| crystal | theory | remark | thermochemical onset at 0 K [eV] |
|---|---|---|---|
| gas-phase dissociative ionization e⁻ + ZrCl2(OEt) → ZrCl2 + OEt⁺ (rearranged) + 2 e⁻ | CCSD(T)//ωB97X-D3(BJ) | not checked against measurements | 11.74 |